DFT results

- gas-phase dissociative ionization e⁻ + IrCp(NMe3) → IrCp + NMe3⁺ + 2 e⁻: r²SCAN-D4//ωB97X-D3(BJ) (remark: not checked against measurements) thermochemical threshold at 0 K 9.27 eV
- free-electron capture by gas-phase C$_2$H$_4$ with loss of neutral CH$_2$ to form CH$_2$⁻, parent molecule: ethylene: ωB97M-V//ωB97X-D3(BJ) (remark: not checked against measurements) thermochemical threshold at 0 K 6.80 eV
- gas-phase dissociative ionization e⁻ + Sn(iPr)(NMe2)3 → Sn(NMe2)3⁺ + iPr + 2 e⁻: ωB97M-V//ωB97X-D3(BJ) (remark: not checked against measurements) thermochemical threshold at 0 K 8.68 eV
- the gas-phase dissociative ionization e⁻ + Ni(CO)3(PMe3) → Ni(CO)3⁺ + PMe3 + 2 e⁻: PBE0-D3(BJ)//ωB97X-D3(BJ) (remark: not checked against measurements; the double hybrid and the other functionals disagree) thermochemical threshold at 0 K 9.31 eV
- gas-phase dissociative ionization e⁻ + MoCpCl(CO) → MoCpCl⁺ + CO + 2 e⁻: B2GP-PLYP-D3(BJ)//ωB97X-D3(BJ) (remark: not checked against measurements) thermochemical threshold at 0 K 8.05 eV
- electron ionization of gaseous LaH with loss of a neutral hydrogen atom to leave La⁺ + 2e⁻: CCSD(T)//ωB97X-D3(BJ) (remark: not checked against measurements; an atom's spin-orbit lowering may be too small) thermochemical threshold at 0 K 8.29 eV
- gas-phase ion-pair formation e⁻ + AlCpCl2 → AlCl2⁻ + Cp⁺ + e⁻: r²SCAN-D4//ωB97X-D3(BJ) (remark: not checked against measurements) thermochemical threshold at 0 K 9.35 eV
- gas-phase dissociative ionization e⁻ + GeMe(vinyl) → GeMe + C2H3⁺ + 2 e⁻: CCSD(T)//ωB97X-D3(BJ) (remark: not checked against measurements) thermochemical threshold at 0 K 11.83 eV
- gas-phase ion-pair formation e⁻ + SiH2(NHMe2) → SiH2⁻ + HNMe2⁺ + e⁻: PBE0-D3(BJ)//ωB97X-D3(BJ) (remark: not checked against measurements) thermochemical threshold at 0 K 8.31 eV
- EI fragmentation of gaseous W(OH) to W⁺ (W(OH) + e⁻ → W⁺ + OH + 2e⁻): ωB97M-V//ωB97X-D3(BJ) (remark: not checked against measurements; a ground state's spin is unsure) thermochemical threshold at 0 K 12.23 eV
- gas-phase dissociative electron attachment e⁻ + TiCl(OMe) → Ti(OMe) + Cl⁻: ωB97M-V//ωB97X-D3(BJ) (remark: not checked against measurements; a ground state's spin is unsure) thermochemical threshold at 0 K 1.69 eV
- gas-phase dissociative electron attachment e⁻ + AlMe3(SMe2) → AlMe2(SMe2) + CH3⁻: CCSD(T)//ωB97X-D3(BJ) (remark: not checked against measurements) thermochemical threshold at 0 K 3.54 eV
- electron-impact ion-pair formation of Si⁺ and F⁻ from gas-phase SiF: CCSD(T)//ωB97X-D3(BJ) (remark: not checked against measurements) thermochemical threshold at 0 K 10.82 eV
- gas-phase dissociative electron attachment e⁻ + ZnMe(CH2SiMe3) → ZnMe + CH2SiMe3⁻: PBE0-D3(BJ)//ωB97X-D3(BJ) (remark: not checked against measurements) thermochemical threshold at 0 K 2.36 eV
- gas-phase DEA process e⁻ + Zn(OSiH$_3$) → Zn + SiH$_3$O⁻: ωB97M-V//ωB97X-D3(BJ) (remark: not checked against measurements) thermochemical threshold at 0 K -1.17 eV
- dissociative electron capture by gaseous InH(NH$_2$) to form the InH⁻ anion and neutral NH$_2$: PBE0-D3(BJ)//ωB97X-D3(BJ) (remark: not checked against measurements) thermochemical threshold at 0 K 1.27 eV
- gas-phase TiF$_3$⁺ production via e⁻ + TiF$_3$(OH) → TiF$_3$⁺ + OH + 2e⁻: B2GP-PLYP-D3(BJ)//ωB97X-D3(BJ) (remark: not checked against measurements) thermochemical threshold at 0 K 13.95 eV
- the gas-phase dissociative ionization e⁻ + IrF(CO)2 → Ir(CO)2⁺ + F + 2 e⁻: CCSD(T)//ωB97X-D3(BJ) (remark: not checked against measurements; a ground state's spin is unsure) thermochemical threshold at 0 K 13.17 eV
- gas-phase dissociative electron attachment e⁻ + GeMe2(OH)2 → GeMe(OH)2 + CH3⁻: CCSD(T)//ωB97X-D3(BJ) (remark: not checked against measurements) thermochemical threshold at 0 K 3.44 eV
- ion-pair process e⁻ + RuF2(NH2) → [RuF2]⁻ + [NH2]⁺ + e⁻ (gas phase): r²SCAN-D4//ωB97X-D3(BJ) (remark: not checked against measurements; a ground state's spin is unsure) thermochemical threshold at 0 K 11.36 eV
- dissociative attachment process e + VOCl → Cl + VO⁻ in the gas phase: PBE0-D3(BJ)//ωB97X-D3(BJ) (remark: not checked against measurements) thermochemical threshold at 0 K 3.37 eV
- the gas-phase dissociative ionization e⁻ + AlMe2(OEt) → AlMe2 + OEt⁺ (rearranged) + 2 e⁻: PBE0-D3(BJ)//ωB97X-D3(BJ) (remark: not checked against measurements) thermochemical threshold at 0 K 11.09 eV
- gas-phase dissociative ionization e⁻ + ZnMe(CH2SiMe3) → ZnMe + CH2SiMe3⁺ (rearranged) + 2 e⁻: PBE0-D3(BJ)//ωB97X-D3(BJ) (remark: not checked against measurements) thermochemical threshold at 0 K 9.47 eV
- gas-phase dissociative electron attachment e⁻ + WO2(OiPr)2 → WO(OiPr)2⁻ + O: ωB97M-V//ωB97X-D3(BJ) (remark: not checked against measurements) thermochemical threshold at 0 K 6.32 eV